Calculated properties

crystal, case, theory, remark, result
Ru(0001) slab with an ordered (2×2) overlayer of O adatoms in threefold hcp positions (¼ monolayer), "C atom (bonded to 3 H and C) of intact adsorbed Si(nPr)Cl3, adsorbed at a surface density of 0.99 × 10¹⁴ per cm²", RPBE ΔSCF on r2SCAN+rVV10 geometries, "not checked against measurements; at best metastable, as a reacted form is lower", "core-level C 1s binding-energy shift (relative to C bonded to 3 H and C in gaseous Si(nPr)Cl3, after adding the adsorbate-free surface's work function) -1.47 eV"
α-cristobalite SiO2(101) with 4.9 single silanols per nm², "C atom (in C8H21HfN2O2; bonded to 3 H and N; one of 2 alike) of the adsorbed product of the step O-Hf(NEtMe)3* + glycol → O-Hf(NEtMe)2(OCH2CH2OH)* + HNEtMe (earlier: Hf(NEtMe)4 binds at O-H and loses NEtMe as HNEtMe), coverage 0.61 per nm²", HSE06 ΔSCF on r2SCAN+rVV10 geometries, not checked against measurements; the product may have lower forms, ΔBE(C 1s) relative to C bonded to 3 H and 1 N in Hf(NEtMe)4(g) 0.17 eV
"hydroxylated m-HfO2(-111) surface with terminal OH, bridging OH and H2O coverages of 2.3, 2.3 and 2.3 nm⁻²", "C atom (in CHO2; bonded to H and 2 O) of reacted HCOOH (split into CHO2 (on Hf) and H (on O)), adsorbed at a surface density of 0.76 × 10¹⁴ per cm²", PBEsol ΔSCF on r2SCAN+rVV10 geometries, "not checked against measurements; other products may be lower; less sure, as electrons probably drifted into a level that the hole pulls down", C 1s binding energy shift vs. gaseous HCOOH (reference C bonded to H and 2 O) -2.25 eV